First-principles data

Compound & Symmetry & System & Functional & Remark & Result \\
\hline
acetic acid adsorbed on hydroxylated rutile SnO2(110), with 4.7 terminal OH and 4.7 bridging OH per nm² & - & coverage 0.78 per nm², intact & r2SCAN+rVV10 & - & deformation energy of the surface 0.54 eV; deformation energy of the adsorbate 0.24 eV; interaction energy of the deformed adsorbate and surface -1.59 eV; nonlocal dispersion term of the adsorption energy -0.19 eV \\
iridium & Fm-3m, #225 & open [11-2] step on the (111) surface, unreconstructed monatomic step, vicinal (354) surface, terrace width 10.8 Å, Ir atom with coordination number 8 (cutoff 3.25 Å) & DFT-PBEsol & - & outward displacement from the bulk site (normal to the vicinal surface) -0.11 Å; mean change in its bond lengths from the bulk -1.5 %; centre of its occupied d states (relative to the Fermi level) -3.08 eV \\
bixbyite indium oxide & - & Li_i, defect charge +1, carrier-phonon scattering not included & r2SCAN + T-matrix and Boltzmann transport & this method missed its lab check on dopants that give free carriers; the defect's scattering is probably a little low & threshold defect concentration (lowering the lattice thermal conductivity at 300 K by 10%) 1.8e+20 cm⁻³ \\
WI4 adsorbed on W(110) & - & - & rev-vdW-DF2 & this method missed its lab check on binding energies; some starts fell apart, so it may be short-lived & harmonic free energy of adsorption at 10 Pa (200 °C) -5.75 eV; harmonic free energy of adsorption at 10 Pa (300 °C) -5.45 eV; harmonic free energy of adsorption at 10 Pa (400 °C) -5.16 eV \\
a-Si3N4 with 4.3 NH2/nm² and 4.3 NH/nm² & - & (1,3-cyclohexadiene)(p-cymene)ruthenium adsorbed on a full inhibitor layer of acetic acid (bound by AcOH + NH2* → C2H3O2* + NH3; 4.3 per nm²), 1.16 nm² supercell & r2SCAN+rVV10 & one patch of a glass that a learned potential made; the slab has a lower form & shortest distance from the molecule's H to an inhibitor's H 2.11 Å; height of the precursor's Ru above the undisturbed layer's top heavy atom 2.3 Å; net Bader charge of the adsorbed molecule 0.02 e \\
the reaction star-C4* → CCC* + C* on Si-terminated Mo3Si(110) & - & star-C4: three bare carbon atoms around a fourth & r2SCAN+rVV10//rev-vdW-DF2 & the same calculation in rev-vdW-DF2 missed its lab check; the surface itself rearranges & activation barrier from the adsorbed reactant 0.26 eV \\
elementary step OH* → H* + O* on the Si-terminated (011) facet of PtSi (indexed in the cell with b < a < c) & - & - & harmonic transition-state theory on optB88-vdW//rev-vdW-DF2 & the same calculation in rev-vdW-DF2 missed its lab check on barriers & log10 of the forward rate constant in s⁻¹ (200 °C) -2.9; log10 of the forward rate constant in s⁻¹ (300 °C) -0.3; log10 of the forward rate constant in s⁻¹ (400 °C) 1.6 \\
Mg3Hg & R32 & r2SCAN structure & PBEsol + Boltzmann transport with a constant mean free path & not checked against measurements & transverse orbital magnetoresistance Δρ/ρ (averaged over three axes, with field times mean free path at 100 T nm) 10 %; transverse orbital magnetoresistance Δρ/ρ (averaged over three axes, with field times mean free path at 1000 T nm) 160 %; longitudinal orbital magnetoresistance Δρ/ρ (averaged over three axes, with field times mean free path at 100 T nm) 5.6 %; longitudinal orbital magnetoresistance Δρ/ρ (averaged over three axes, with field times mean free path at 1000 T nm) 65 % \\
polar orthorhombic (Pca21) ZrO2 with Sc on 3.12% of the cation sites and Nb on 3.12% of the cation sites & - & stress-free, one quasi-random Zr30ScNbO64 cell, uniform polarization reversal through the tetragonal structure & DFT (LDA) & not checked against measurements & switching barrier 39.1 meV per formula unit; energy of the reversed state relative to the start, with the dopants left in place 0.0 meV per formula unit; spontaneous polarization (half the charge switched along c) 56.6 μC/cm² \\
Rh/Si(100)-p(2×2) (single adatom, clean surface with buckled dimers) & - & not restricted to non-reactive adsorption & rev-vdW-DF2 & the same calculation in r2SCAN+rVV10 missed its lab check; an atom lies within the surface; it reacts with the surface, and a lower structure may well be missing & binding energy against the free atom (positive if bound) 5.58 eV \\
anatase TiO2 & - & (112) film at -3% biaxial strain, space group C2/c, the ideal anatase cell's axes a ≤ b & DFT-PBEsol & the same calculation in r2SCAN+rVV10 missed its lab check; r2SCAN+rVV10 missed a lab check of how strain shifts anatase's soft mode & soft-mode frequency along a 225 cm-1; soft-mode frequency along b 225 cm-1; soft-mode frequency along c 344 cm-1; soft-mode share of the ionic permittivity along a 0.47; soft-mode share of the ionic permittivity along b 0.47; soft-mode share of the ionic permittivity along c 0.92 \\
N_O defect in a-In-Ga-O (In/Ga = 3/1) & - & O site, d(O–In) = 2.15, 2.16, 2.17, 2.21 Å in the pristine structure & DFT (r2SCAN) & a learned potential made the glass; not checked against measurements, and a related check on crystals missed; the RPA puts such levels lower in energy; one site in one model; includes a lasting rearrangement of the glass & transition level below conduction band (+1/-1) 0.89 eV \\
pristine Co(0001) & - & ordered monolayer of the sulfonic acid C12H26O3S (R-SO3H → RSO3* + ½ H2, R = dodecyl), grafting density 4.76 molecules/nm², 1 per simulation cell & optB88-vdW on rev-vdW-DF2 geometries & not checked against measurements; noisy by about 0.05 eV & work function of the uncoated surface 5.24 eV \\
C at the S position paired with a vacancy of S across the layer in a free-standing 2H-WS2 monolayer & - & - & hybrid DFT (HSE06) & such sites, shapes and spins missed their lab check & net spin moment (charge -1) 1 μB; distance from the C atom to its nearest neighbour, W (charge -1) 1.97 Å; Bader charge of the C atom (charge -1) -1.33 e \\
bare Mo(110) surface & - & reaction Ru(tmm)(CO)3 → C7H5O3Ru* + H* (by C-H scission; Ru(tmm)(CO)3 = tricarbonyl(trimethylenemethane)ruthenium) at a full inhibitor layer of 3-hexyne (bound by hexyne → C6H9* + ½ H2; 3.3 per nm²), A = 1.54 nm², P = 10 Pa & transition-state theory on rev-vdW-DF2//r2SCAN+rVV10 & not checked against measurements; with estimated vibrations & log10 of the rate constant of the reaction from the adsorbed state in s⁻¹ (250 °C) -10.3 \\
InGaZnO4 (amorphous, low density, 5.53 g/cm³) & - & O atom (bonded to 2 In, 1 Ga and 1 Zn; 3.49 Å from the defect) at interstitial H (charge +1; as a hydroxyl; nearest metals Ga at 2.5 Å, In at 2.7 Å, In at 2.7 Å, In at 2.8 Å and Zn at 3.1 Å) & LAK on r2SCAN geometries & such values missed their lab check; a learned potential made the glass & quadrupole coupling C_Q of ¹⁷O 2.65 MHz \\
Si(NH2)3-NHSiH3 + N(CH3)4⁺/OH⁻ reaction in water (Si–N cleavage, silicon nitride cluster model) & - & with 3 extra water molecules treated explicitly, 1 mol L⁻¹ preassembled etchant, via an associative pathway & LC-ωPBE-D3(BJ)/SMD//B3LYP-D4 & this method missed its lab check & Gibbs energy of the fourth intermediate relative to the separated reactants (adduct, 25 °C) 53.5 kJ/mol; Gibbs energy of the fifth transition state relative to the separated reactants (Si-N breaks, 25 °C) 64.7 kJ/mol; Gibbs energy of the product complex relative to the separated reactants (25 °C) -18.8 kJ/mol \\
gaseous MoI5⁺ & - & triplet, rearranged, cation of: molybdenum pentaiodide & B2GP-PLYP-D3(BJ)//ωB97X-D3(BJ) & the singlet is spin-contaminated, so the true gap is probably about twice this; a ground state's spin is unsure & electronic energy of the singlet relative to the triplet 0.04 eV \\
CH4 adsorbate on the Ni/Si-terminated NiSi(111) facet & - & - & optB88-vdW//rev-vdW-DF2 & the same calculation in rev-vdW-DF2 missed its lab check on binding energies & harmonic free energy of adsorption at 10 Pa (200 °C) 0.60 eV; harmonic free energy of adsorption at 10 Pa (300 °C) 0.75 eV; harmonic free energy of adsorption at 10 Pa (400 °C) 0.90 eV \\
monoclinic HfO2 & P21/c & Sn on Hf's site next to a vacancy of O, on the O site with 3 Hf neighbours at a mean 2.08 Å, net spin 0 μB at charge +2 and 1 μB at charge +1, in a metastable form at charge +2 & HISS & one charge is never the lowest (negative U) & mass-weighted displacement ΔQ between the charge states (+2/+1) 3.78 amu^½ Å; largest displacement of an atom between the charge states (+2/+1) 0.26 Å \\
otherwise H-terminated Si(001)-(2×1) & - & reaction Si2H6(g) → SiH3* + SiH3* (dissociative adsorption; SiH3 goes to the Si atom and SiH3 to the C atom) at the two atoms of one dimer (bare Si and bare C), 2.36 nm² surface cell & r2SCAN+rVV10 & not checked against measurements & adsorption energy before reaction (negative if bound) -0.45 eV; reaction energy (from the separated reactants to the product) -2.61 eV \\
amorphous phase of In-Ga-Zn-O with 5:1:6 cation stoichiometry & - & O atom (bonded to 3 In and 1 Zn; 3.64 Å from the defect) at interstitial H (charge +1; as a hydroxyl; nearest metals Zn at 2.4 Å, Zn at 2.6 Å, In at 2.7 Å, In at 2.9 Å and Zn at 3.0 Å) & HSE06 on r2SCAN geometries & such values missed their lab check; a learned potential made the glass & quadrupole coupling C_Q of ¹⁷O -2.14 MHz \\
H/Si0.5Ge0.5(100)-(2×1) at a coverage of one H on each dimer atom & - & etch step (*Si)2SiF2 + HF(g) + H2O(g) → (*Si)SiF3 + *SiH + H2O(g) (HF breaking the Si-Si back bond, with H2O as the proton's relay; once the site has reacted with 1 HF), central Si, starting bonds to F/F/Si/Si = 1.60/1.61/2.34/2.35 Å, dissociation of the 2.35 Å bond, 1.22 nm² per cell & HSE06-D3(BJ)//r2SCAN+rVV10 with a CCSD(T) cluster correction & not checked against measurements; one random arrangement of the alloy & co-adsorption energy of both molecules before reaction (negative if bound) -0.69 eV; reaction energy (from the separated reactants to the separated products) -1.27 eV; reaction energy (from the separated reactants to the adsorbed products, before desorption) -1.38 eV; desorption energy of the gaseous product 0.11 eV \\
rutile TiO2 with 1 Ti replaced by W and 2 O by N in a supercell of 8 formula units & - & single-domain Cm phase, lowest-energy configuration sampled, clamped at its stress-free lattice, 0 K, parent rutile axes ordered a ≤ b & DFT (LDA) & the same calculation in r2SCAN+rVV10 missed its lab check; the cell is polar, so this may be a frozen ferroelectric's response; undoped rutile TiO2 comes out much too soft & permittivity between fields of ±1 MV/cm (along c) 187; polarization induced by 1 MV/cm (along c, in the stiffer sense) 14.99 μC/cm²; energy density stored at 1 MV/cm (along c, in the stiffer sense) 6.48 J/cm³; polarization induced by 1 MV/cm (along c, in the softer sense) 17.99 μC/cm²; energy density stored at 1 MV/cm (along c, in the softer sense) 8.86 J/cm³ \\
F in place of one Rh atom 4.5 Å below the stepped Rh(211) surface & - & - & RPBE on rescaled rev-vdW-DF2 geometries & the same calculation in rev-vdW-DF2 missed its lab check on pure metals & substitution energy (F taken from gaseous HF minus ½ H2, Rh returned to solid Rh) 3.87 eV \\
Ru(0001) slab with an ordered (2×2) overlayer of O adatoms in threefold hcp positions (¼ monolayer) & - & N atom (in C2H6NSi; bonded to 2 C and Si) of reacted SiH3(NMe2) (split into C2H7NSi (on Ru) and 2 × H (on Ru)), θ = 0.99 nm⁻² & r2SCAN ΔSCF on r2SCAN+rVV10 geometries & its lab check passed, but had no case like this; other products may be lower & core-level N 1s binding energy (from the Fermi level, calibrated to one measured line) 398.61 eV \\
rock salt AlN with Mg on 2.08% of the cation sites and O on 2.08% of the anion sites & - & stress-free, one quasi-random Al47MgN47O cell & HSE06 on r2SCAN+rVV10 geometries & not checked against measurements & highest filled level relative to the wurtzite phase's (aligned at the anions) 0.82 eV; lowest empty level relative to the wurtzite phase's (aligned at the anions) 1.37 eV \\
hydroxylated α-cristobalite SiO2(101) with 4.9 single silanols per nm² & - & reaction O-SiMe2(NMe2)* + H2O → O-SiMe2(OH)* + HNMe2 (co-reactant's ligand exchange; following O-H* + SiMe2(NMe2)2 → O-SiMe2(NMe2)* + HNMe2; the grafted Si is bonded to one O of the surface), 1.63 nm² surface cell & RPBE//r2SCAN+rVV10 & not checked against measurements & adsorption energy before reaction (negative if bound) -0.36 eV; reaction energy (from the separated reactants to the separated products) -0.46 eV; reaction energy (from the separated reactants to the separated products, at the best site found) -0.76 eV; reaction energy (from the separated reactants to the adsorbed products, before desorption) -0.29 eV; desorption energy of the gaseous product -0.17 eV \\
an isolated pair of neutral H and Pt atoms & - & lowest electronic state found & scalar-relativistic r2SCAN & - & highest occupied orbital energy (0.07 Å apart) -6.20 eV; highest occupied orbital energy (0.1 Å apart) -6.22 eV; highest occupied orbital energy (0.125 Å apart) -6.23 eV; highest occupied orbital energy (0.15 Å apart) -6.24 eV; highest occupied orbital energy (0.2 Å apart) -6.25 eV; highest occupied orbital energy (0.25 Å apart) -6.26 eV \\
Mg-doped monoclinic Hf0.5Zr0.5O2 (P21/c) with Mg on 3.12% of cation sites and charge-compensating vacancies on 1.56% of O sites & - & in-plane lattice fixed to the polar phase's (001) plane at +2% biaxial strain, most stable orientation of this phase, one Zr16Hf15MgO63 special quasirandom structure & DFT (r2SCAN) & not checked against measurements & mean static permittivity (at fixed strain) 18.6; static permittivity normal to the film (at fixed strain, with its long axis in the film's plane and its twofold axis in the film's plane) 20.8; mean optical permittivity 4.62; lowest principal static permittivity (at fixed strain) 15.7; middle principal static permittivity (at fixed strain) 19.0; highest principal static permittivity (at fixed strain) 20.9 \\
an O vacancy holding one H in amorphous In-Ga-Zn oxide (In:Ga:Zn = 3:2:1) & - & charge +1, with H bonded to In at 1.98 Å, In at 2.01 Å, and 2.68 Å from the nearest O & DFT (r2SCAN) & a learned potential made the glass; this method's wavenumbers just missed their lab check & highest harmonic wavenumber of H 1146 cm-1; Bader charge of H -0.46 e \\
gaseous Ir(OOH)(CO)2 & - & - & ωB97X-D3(BJ) & - & dipole moment 2.22 D \\